When an O atom (bonded to 1 In, 2 Ga and 1 Zn; to 1 In, 1 Ga and 1 Zn without the defect; 1.74 Å from the defect) at an O vacancy holding one H (charge +1; as H on metal; the missing O was bonded to 1 In, 1 Ga and 2 Zn; nearest metals In at 1.9 Å, Zn at 2.0 Å, Zn at 2.1 Å, Ga at 2.2 Å and Ga at 3.6 Å) in amorphous In-Ga-Zn oxide (In:Ga:Zn = 2:1:1) is calculated with LAK on r2SCAN geometries (remark: such values missed their lab check; a learned potential made the glass), the nuclear quadrupole coupling constant C_Q of ¹⁷O is -1.75 MHz.